Simulation summary

- reaction Ru(EtCp)2* + H* → Ru(EtCp)* + EtCpH* on Ru(0001) precovered with 10.1 H per nm², 1.59 nm² cell, EtCpH: 1-ethylcyclopentadiene: rev-vdW-DF2 (remark: this method missed its lab check on clean surfaces' barriers; the search may have missed a lower arrangement of the layer; the path may rise further; only an estimate, as no saddle converged) activation barrier from the separately adsorbed reactants 1.09 eV
- 3C-CSi (F-43m), point defect Re_Si: r2SCAN with HSE06 band edges (remark: a charge may not be stable) highest stable charge 3 e
- clean RuAl(110) slab, Si atom (bonded to H and 3 N) of intact adsorbed SiH(NMe2)3, coverage 1.00 per nm²: RPBE ΔSCF on r2SCAN+rVV10 geometries (remark: not checked against measurements; at best metastable, as a reacted form is lower; the hole is probably overscreened in this small cell) core-level Si 2p3/2 binding-energy shift (relative to Si bonded to H and 3 N in gaseous SiH(NMe2)3, after adding the adsorbate-free surface's work function) 0.40 eV
- a free-standing (010) film of 8 cation layers cut from polar orthorhombic (Pca21) Hf0.5Zr0.5O2, polar axis c, Hf and Zr in alternate planes, with 2 H2O taken up on each face per 27 Å² cell: HSE06 on r2SCAN+rVV10 geometries (remark: the same calculation in r2SCAN+rVV10 missed its lab check) surface energy (mean of both faces, relative to the crystal and free H2O at 0 K) -0.03 J/m², energy change from the bare film (per H2O taken up, negative if favorable) -1.540 eV
- isolated Cu adatom on one Au layer pseudomorphic with W(110): GGA-PBEsol (remark: the same calculation in r2SCAN+rVV10 missed its lab check on metal adatoms; the added element's arrangement is assumed) adsorption energy from the free atom (negative if bound) -3.226 eV
- amorphous InGaZnO4 (a-InGaZnO4), O atom (neighbours Ga at 1.99 Å (which has 5 O), In at 2.12 Å (6 O), In at 2.19 Å (6 O), In at 2.19 Å (6 O)), defect-free, quenched sample 6, 1 eV broadening, energy scale calibrated to ZnO's measured peak: r2SCAN with half a core hole (remark: such values missed their lab check; a learned potential made the glass) onset of the O K-edge absorption (where the cross-section reaches 0.25 Mb) 532.25 eV, centroid of the O K-edge absorption (over 528 to 548 eV) 538.90 eV, peak energy of the O K-edge absorption (1st of 3 peaks) 534.5 eV, peak energy of the O K-edge absorption (2nd of 3 peaks) 538.8 eV, peak energy of the O K-edge absorption (3rd of 3 peaks) 540.8 eV
- anatase-phase TiO2 with 1 Sc substituted for Ti and 1 H inserted interstitially in a cell of 8 formula units, lowest arrangement found, stress-free, space group Cm, the ideal anatase cell's axes a ≤ b, single domain at 0 K and fixed strain: LDA (remark: the same calculation in r2SCAN+rVV10 missed its lab check) mean static permittivity 38.9, static permittivity along a 49.2, static permittivity along b 44.4, static permittivity along c 23.2
- rutile TiO2 with 1 Al for Ti and 1 Sb for Ti in 8 formula units, lowest arrangement found, stress-free, space group Cm, the ideal rutile cell's axes a ≤ b, single domain at 0 K and fixed strain: GGA-PBEsol (remark: the same calculation in r2SCAN+rVV10 missed its lab check; functionals disagree on whether it's polar; the cell is polar, so this may be a frozen ferroelectric's response; undoped rutile TiO2 comes out much too soft) lowest principal static permittivity 107, middle principal static permittivity 139, highest principal static permittivity 244
- In-Ga-Zn oxide (amorphous, 3:1:2 metal atomic ratio), Ga atom (bonded to 4 O; 3.52 Å from the defect) at an O vacancy holding one H (charge +1; as H on metal; the missing O was bonded to 1 In and 3 Zn; nearest metals Zn at 2.0 Å, In at 2.1 Å, Zn at 2.4 Å, Zn at 2.5 Å and Zn at 3.4 Å): LAK on r2SCAN geometries (remark: such values missed their lab check; a learned potential made the glass) quadrupole coupling C_Q of ⁷¹Ga 16.5 MHz
- H2 on N(CH3)2-covered, Al-terminated θ-CuAl2(001) (N(CH3)2 coverage 4.8 nm⁻²), 1.46 nm² cell: RPBE//rev-vdW-DF2 (remark: the same calculation in rev-vdW-DF2 missed its lab check on clean surfaces; the surface itself rearranges; the search may have missed a lower arrangement of the layer) adsorption energy (negative if bound) 0.01 eV, change in adsorption energy from the clean surface (positive if weaker) 0.00 eV
- clean Si(001)-2×1, reaction Si2H6(g) → Si2H5* + H* (dissociative adsorption; Si2H5 goes to the Si atom and H to the As atom) at the two atoms of one dimer (bare Si and bare As), 2.36 nm² cell: r2SCAN+rVV10 (remark: not checked against measurements; its electronic state is in doubt) reaction energy (from the separated reactants to the product) -1.21 eV
- the gas-phase ion-pair formation e⁻ + ZnCl(OEt) → ZnCl⁻ + OEt⁺ (rearranged) + e⁻: ωB97M-V//ωB97X-D3(BJ) (remark: not checked against measurements) thermochemical threshold energy at 0 K 7.58 eV
- sinoite (N2OSi2), C_N-C_N complex, charge +2, C1 symmetry, local vibrational mode: the highest of 2, shared by the defect's C and C: r²SCAN (remark: the structure may be metastable in r2SCAN; may lie within the host's longitudinal optical band) share of the mode's kinetic energy (on the other of the defect's two C) 0.51, share of the mode's kinetic energy (on one of the defect's two C) 0.42, share of the mode's kinetic energy (on a Si 1.75 Å from the defect's C) 0.03
- gaseous SeO2Br2, name: dibromodioxoselenium: CCSD(T)//ωB97X-D3(BJ) (remark: not checked against measurements) vertical ionization energy 11.61 eV, vertical electron affinity 2.35 eV, adiabatic electron affinity 3.68 eV, anion vertical detachment energy 4.42 eV
- otherwise H-covered Si(001)-2×1, with its top layer of Ge, band of the antisymmetric B-H stretch of BH2 bonded to two Ge (one mode per cell) at the reacting site after the step B2H6(g) → BH3* + BH3(g) (at the two atoms of one dimer (bare Ge and bare Ge)), 2.4 nm² cell: GGA-PBEsol (remark: the product may have lower forms) mean length of the stretching bonds 1.208 Å
- P42/nmc tetragonal ZrO2, Y on 6.25% of cation sites, compensating O vacancies on 1.56% of O sites, clamped to the polar phase's (111) plane at -1% biaxial strain, in its own lowest orientation, one quasi-random Zr30Y2O63 cell: LDA (remark: not checked against measurements) mean optical permittivity 5.51